At the hybrid DFT (HSE06) level, PbCu7W8O32 (C2) shows an E_f of -1.65 eV atom⁻¹.
According to r2SCAN+rVV10, NiPt2Ag2 (R-3m) has an E_f of -0.06 eV atom⁻¹.